Computed values

compound, symmetry, system, functional, "near-Fermi-level density of states (DOS, window half-width ≈ 0.4 eV) [states/eV per atom]"
NbWSe₄, "P6̄m2, #187", "Ta atom occupying a Nb lattice site (Ta_Nb), substituted fraction x = 1/4", rVV10, 0.392
HfZr₄C₂N₃, "Cm, #8", "neutral Zr vacancy (V_Zr) (site 1 of 4), supercell size: 30 atoms", r2SCAN+rVV10, 0.207